Computed values

r2SCAN+rVV10 run on ZrO2 (polar orthorhombic Pca2₁) doped with Eu on 6.25% of the cation sublattice and charge-balanced by vacancies on 1.56% of O sites, stress-free, one quasi-random Zr30Eu2O63 cell (remark: not checked against measurements) finished: K_VRH = 211 GPa, GH = 97 GPa
r2SCAN+rVV10 run on aluminum–gadolinium co-doped tetragonal Hf0.5Zr0.5O2 (P42/nmc), on 3.12% and 3.12% of cation sites respectively, with 1.56% of O sites vacant as compensation, stress-free, one quasi-random Hf15Zr15AlGdO63 cell (remark: not checked against measurements) finished: K_VRH = 184 GPa, GH = 55 GPa